formula & symmetry & method & E_form [eV per atom] & experimental value \\
\hline
SnTiSi2O7 & C2 & RPA@r2SCAN & -2.69 & - \\
PbFCl-type gadolinium oxychloride & - & SevenNet-0 (machine-learned potential) & -2.45 & formation enthalpy = -983.7 kJ/mol (tetragonal, 298 K) \\
Ir3Ga & #123 & SevenNet-l3i5 (machine-learned potential) & -0.14 & - \\
VCrIr3Ni3 & P-6m2 & MACE-MPA-0 (machine-learned potential) & -0.24 & - \\